DFT results

Calculations on CdBeSi2As4 (I-4) with the study of doping limits (r2SCAN, against HSE06's band edges) yield an n-type Fermi-level limit below E_C of 0.52 eV, a lowest Fermi level attainable by p-type doping, referenced to the VBM of 0.10 eV and a lower of the two doping limits, each measured into the gap from its band edge of 0.10 eV.
With the study of doping limits (r2SCAN, against HSE06's band edges), we obtain for MgSe2O5 (Pbcn) an n-type Fermi-level limit below E_C of 1.45 eV and a lowest Fermi level attainable by p-type doping, referenced to the VBM of 0.64 eV.
With the study of doping limits (r2SCAN, against HSE06's band edges), we obtain for quaternary Heusler AlCoFeTi an n-type Fermi-level limit below E_C of 0.82 eV and a lowest Fermi level attainable by p-type doping, referenced to the VBM of 0.38 eV.
With the study of doping limits (r2SCAN+rVV10, against HSE06's band edges), we obtain for ordered CuIn0.5Ga0.5TeSe (C2) an n-type Fermi-level limit below E_C of 0.372 eV and a lowest Fermi level attainable by p-type doping, referenced to the VBM of -0.30 eV.
With the study of doping limits (r2SCAN, against HSE06's band edges), we obtain for SmK3Sb2O6 (P-3m1) an n-type Fermi-level limit below E_C of 0.52 eV and a lowest Fermi level attainable by p-type doping, referenced to the VBM of 0.96 eV.
Calculations on MgHgSi2P4 (I-4) with the study of doping limits (r2SCAN, against HSE06's band edges) yield an n-type Fermi-level limit below E_C of 0.20 eV, a lowest Fermi level attainable by p-type doping, referenced to the VBM of 0.54 eV and a lower of the two doping limits, each measured into the gap from its band edge of 0.20 eV.
With the study of doping limits (r2SCAN, against HSE06's band edges), we obtain for ScCa2SbO6 (P2_1/c) an n-type Fermi-level limit below E_C of 1.62 eV and a lowest Fermi level attainable by p-type doping, referenced to the VBM of 1.57 eV.
Calculations on the zinc hafnium nitride ZnHfN2 (P3m1) with the study of doping limits (r2SCAN, against HSE06's band edges) yield an n-type Fermi-level limit below E_C of 1.10 eV, a lowest Fermi level attainable by p-type doping, referenced to the VBM of 1.19 eV and a larger of the doping-limit offsets E_C − E_lim(n) and E_lim(p) − E_V of 1.19 eV.
With the study of doping limits (r2SCAN, against HSE06's band edges), we obtain for Ga2BaSiS6 (P1) an n-type Fermi-level limit below E_C of 1.13 eV and a lowest Fermi level attainable by p-type doping, referenced to the VBM of 1.18 eV.
Calculations on beta-As2Te3 (R-3m) with the study of doping limits (r2SCAN+rVV10, against HSE06's band edges) yield an n-type Fermi-level limit below E_C of 0.282 eV and a lowest Fermi level attainable by p-type doping, referenced to the VBM of -0.14 eV.
Calculations on pyrochlore Sc2Ge2O7 with the study of doping limits (r2SCAN, against HSE06's band edges) yield an n-type Fermi-level limit below E_C of 1.69 eV and a lowest Fermi level attainable by p-type doping, referenced to the VBM of 1.53 eV.
Calculations on zinc-blende BP (F-43m) with the study of doping limits (r2SCAN, against HSE06's band edges) yield an n-type Fermi-level limit below E_C of -1.01 eV and a lowest Fermi level attainable by p-type doping, referenced to the VBM of -0.94 eV.